First-principles data

HISS run on Sr6Ga9Al13Zn2 in C2, monoclinic, mid pair (remark: doubtful: it includes the strain energy of another functional's geometry) finished: E_int of the pair (< 0 for attraction) = 0.088 eV
optB88-vdW run on La6Rh10Pt2Ga3As9 in P2, monoclinic, far configuration (remark: doubtful: it includes the strain energy of another functional's geometry) finished: E_int of the pair (< 0 for attraction) = -0.402 eV
LDA run on Sc10TaGe5 in C2/m, monoclinic, close dopant pair (remark: doubtful: it includes the strain energy of another functional's geometry) finished: E_int of the pair (< 0 for attraction) = -0.163 eV
HSE06 run on Ir4SeO7 in P1, triclinic, far configuration (remark: doubtful: it includes the strain energy of another functional's geometry) finished: E_int of the pair (< 0 for attraction) = -0.730 eV